DFT results

r²SCAN predicts that Mg3B2N4 in P21/m has a calculated minimum direct band gap of 3.23 eV.

r2SCAN+U gives tetragonal CaMnSeO$_4$ in #123 a total magnetic moment per atom of 0.0 μB/atom.

r²SCAN predicts that rhombohedral Fe$_8$Si (22-43) in #148 has a surface energy per unit area of 2.4 J/m^2.

r²SCAN gives cubic Pd$_2$TiTl in #225 a mass per unit volume of 11.47 g/cc, an energy above the lowest-energy combination of other phases of 126 meV per atom, an E$_{coh}$ per atom of 4.10 eV per atom and an electronic DOS g(E$_F$) of 0.83 per eV per atom.

r2SCAN+rVV10 gives RhZn3As3 in R-3 an average volume per atom of 18 Å³ per atom.

r²SCAN gives rhombohedral NaPb$_2$O$_4$ in #166 a heat of formation of -1.2 eV per atom.

r2SCAN+U predicts that CuMg4O5 in I4/m has a largest site-resolved magnetic moment of 0.68 Bohr magnetons, a J$_s$ of 0.00 T and an energy advantage of parallel spin alignment over the best alternative arrangement of -113 meV per magnetic atom.

r2SCAN+rVV10 gives Ag3As2 in P2/m a total magnetic moment per atom of 0.0 μB/atom.

r2SCAN+rVV10 gives monoclinic Cs$_6$GaSb$_3$ in #11 a compression modulus of 15 GPa.

r²SCAN gives the (01-12) surface of CoMnO3 in R-3 a surface energy per unit area of 1.3 J/m^2.

r²SCAN gives hexagonal Zr$_2$Nb$_6$Fe$_{11}$ in #187 a shear modulus of elasticity of 83 GPa and a Young's modulus E of 211 GPa.

r²SCAN gives the (311) surface of Cu2O3 in Fdd2 (remark: may be polar) a surface energy per unit area of 0.9 J/m^2.

r²SCAN predicts that the (010) surface of Zr2Mo6N3 in Pmma has a surface energy per unit area of 1.7 J/m^2.

r2SCAN+rVV10 gives Ag3PtSbTe4 in Pbca a mass per unit volume of 8.58 g/cc, an energy above the lowest-energy combination of other phases of 37 meV per atom, an E$_{coh}$ per atom of 3.33 eV per atom and an electronic DOS g(E$_F$) of 0.26 per eV per atom.

r²SCAN predicts that C14 Laves phase NbFe2 in P63/mmc has an average volume per atom of 14 Å³ per atom.

r2SCAN+U predicts that FeInGaAlO6 in P3m1 has a compression modulus of 204 GPa.